Simulation summary

compound  symmetry  functional  atomic volume [A^3/atom]
YScO4  Cm  DFT (LDA)  11.2
NbCu3  P4/mmm  DFT (r2SCAN)  13.2
HgCdSTe  P3m1  PET-OMAD-S (machine-learned potential)  29.5
CdMg3S2Te2  Pm  PET-MAD-S 1.6 (machine-learned potential)  28.4
RaSrBr4  R-3m  DFT (r2SCAN)  37.5
Mg3PI3  Pm  DFT (LDA)  32.2
In3GaSb4  Amm2  DFT (r2SCAN)  33.6
CaFeS2O8  C2/m  hybrid DFT (HSE06)  12.9
ZrSnS4  P2/m  HSE06+D3(BJ)  21.7
ScAlN2  P3m1  DFT (LDA)  11.9
In3GaNAs3  Amm2  DFT (r2SCAN)  23.6
Ga2Al3P5  I-4m2  DFT (r2SCAN)  20.4
La3CdAl3Ge2  P-62m  HISS+SOC  23.7
Ca2Ge3  C2/m  DFT (r2SCAN)  24.5
Al2Ga3N3O3  Pmm2  DFT-PBEsol  11.9
Mg2YAg3  P4/mmm  PET-MAD-S 1.6 (machine-learned potential)  20.0